Calculated properties

At the PET-OMAD-S (machine-learned potential) level, rhombohedral InGaAl2P4 [R3m, no. 160] shows a V/N of 21.5 Å^3/atom. At the GGA-PBEsol level, triclinic Mg7CdZn2S6Se4 [P1, no. 1] shows a V/N of 23.3 Å^3/atom.